First-principles data

## Ba1 Hf2 O6 Sr1 [P4/mmm], at a pressure of 10 GPa
HSEsol results
calculated smallest direct gap: 5.423 eV